1. PdAu2Sn4 in C2/m, (010) surface, 8.3 Å film: PBEsol surface energy 0.89 J/m2
2. AgRbO$_{2}$ in C2/c, (100)-oriented surface, 13.1 Å film: HISS (remark: doubtful: it includes the strain energy of another functional's geometry) surface energy 0.42 J/m2
3. Zn$_{4}$Pd$_{2}$Pt$_{3}$ in P$\bar{3}$m1, (10$\bar{1}$1)-oriented surface, 10.1 Å film: PET-OMat-S (machine-learned potential) surface energy 1.26 J/m2
4. V$_{3}$Ti in P4/nmm, (100)-oriented surface, 7.5 Å film: MEAM (force field) surface energy 2.79 J/m2
5. Hf2TiNi in P4/mmm, (110) surface, 6.6 Å film: PBEsol surface energy 1.93 J/m2
6. ordered Mg$_{0.5}$Zn$_{0.5}$O in Pna2$_{1}$, (100)-oriented surface, 5.7 Å film: PBEsol surface energy 1.14 J/m2
7. WTiO4 in Pmc21, (110) surface, 7.2 Å film: BLYP (remark: doubtful: it includes the strain energy of another functional's geometry) surface energy 0.52 J/m2
8. V in Fd-3m, (001) surface, 8.0 Å film: PBEsol surface energy 2.96 J/m2 [measured: V (bcc, Im-3m): mean surface energy 2.5 J/m²]
9. NbAgCs$_{2}$S$_{4}$ in Fddd, (010)-oriented surface, 7.0 Å film: HSE06 surface energy 0.16 J/m2
10. NiPtCo$_{4}$ in Pmm2, (110)-oriented surface, 8.2 Å film: EAM (force field) surface energy 2.15 J/m2
11. InCuMgTe$_{3}$ in Cm, (010)-oriented surface, 6.6 Å film: r2SCAN surface energy 0.37 J/m2
12. Cu8GaAl2 in P-1, (100) surface, 10.6 Å film: r2SCAN surface energy 1.75 J/m2
13. CoPTe in P2$_{1}$/c, (010)-oriented surface, 5.8 Å film: mBEEF (remark: doubtful: it includes the strain energy of another functional's geometry) surface energy 0.98 J/m2
14. AgCuIn2Te4 (100) surface in No. 121, film thickness 6.3 Å: HSE06 surface energy 0.61 J/m2
15. Pd2B in Pnnm, (010) surface, 5.1 Å film: MACE-MPA-0 (machine-learned potential) surface energy 1.57 J/m2
16. NiWTi$_{2}$ in P4/mmm, (110)-oriented surface, 8.8 Å film: TM (remark: doubtful: it includes the strain energy of another functional's geometry) surface energy 2.74 J/m2
17. RbSbTe2 in R3m, (11-20) surface, 8.9 Å film: PBEsol surface energy 0.24 J/m2
18. ordered Cs$_{0.2}$Rb$_{0.8}$F in C2/m, (100)-oriented surface, 17.4 Å film: PET-MAD-S 1.6 (machine-learned potential) surface energy 0.52 J/m2
19. AlInBSb$_{3}$ in Cm, (010)-oriented surface, 6.2 Å film: SevenNet-l3i5 (machine-learned potential) surface energy 0.36 J/m2
20. Rh3Ni2CuAl6 in C2/m, (001) surface, 18.7 Å film: HSE06 (remark: doubtful: it includes the strain energy of another functional's geometry) surface energy 1.69 J/m2
21. Zn$_{2}$Au$_{2}$Sr in I4/mmm, (100)-oriented surface, 8.4 Å film: PBEsol surface energy 0.93 J/m2
22. MgCdTe2 in Pmc21, (110) surface, 4.0 Å film: BLYP+D3(BJ) (remark: doubtful: it includes the strain energy of another functional's geometry) surface energy 0.48 J/m2
23. Ca2MgAu in P4/mmm, (110) surface, 5.1 Å film: r2SCAN surface energy 0.60 J/m2
24. palladium silicide in P4/nmm, (100)-oriented surface, 7.4 Å film: TM (remark: doubtful: it includes the strain energy of another functional's geometry) surface energy 1.69 J/m2
25. Pd2NiF8 in C2/m, (100) surface, 13.4 Å film: HSE06 (remark: not the ground state; doubtful: it includes the strain energy of another functional's geometry) surface energy 0.70 J/m2
26. Sn$_{2}$In$_{3}$PtY$_{3}$ in P$\bar{6}$2m, (10$\bar{1}$0)-oriented surface, 19.5 Å film: PBEsol surface energy 0.78 J/m2
27. Al$_{3}$Au$_{2}$IrHf$_{3}$ in P$\bar{6}$2m, (10$\bar{1}$0)-oriented surface, 17.3 Å film: PET-OMAD-S (machine-learned potential) surface energy 1.94 J/m2
28. Cu$_{4}$NiPt$_{4}$ in I4/mmm, (001)-oriented surface, 7.3 Å film: EAM (force field) surface energy 2.33 J/m2
29. Nb$_{5}$Ta$_{2}$ in R$\bar{3}$m, (0001)-oriented surface, 13.3 Å film: PBEsol surface energy 2.92 J/m2
30. In$_{2}$Mg in C2/c, (001)-oriented surface, 6.9 Å film: vdW-DF3-opt2 (remark: doubtful: it includes the strain energy of another functional's geometry) surface energy 0.66 J/m2
31. neptunium antimonide in Fm$\bar{3}$m, (001)-oriented surface, 18.4 Å film: PBEsol surface energy 0.80 J/m2
32. WMo2Ge6 in Fmmm, (010) surface, 8.2 Å film: MS1 (remark: doubtful: it includes the strain energy of another functional's geometry) surface energy 1.71 J/m2